formula, case, theory, remark, "⟨ICOHP⟩ of F–Al bonds, added F bound to 1 Al [eV]", "mean ICOBI per F–Al bond, added F with 1 Al neighbors"
"initially bare AlN(10-10), after replacing 2.2 N per nm² by 3 F each", 0.93 nm² surface cell, r²SCAN+rVV10, from a provisional projection, -7.80, 0.65